| crystal | system | functional | remark | lowest principal value of the elastic dipole (positive if it expands the crystal) (charge +1, Fermi level at the valence band top) [eV] | middle principal value of the elastic dipole (positive if it expands the crystal) (charge +1, Fermi level at the valence band top) [eV] | highest principal value of the elastic dipole (positive if it expands the crystal) (charge +1, Fermi level at the valence band top) [eV] |
|---|---|---|---|---|---|---|
| monoclinic hafnium oxide | Au_Hf, lowest-energy structure taken separately for each charge | hybrid DFT (HSE06) | not checked against measurements | -9.8 | 0.7 | 8.2 |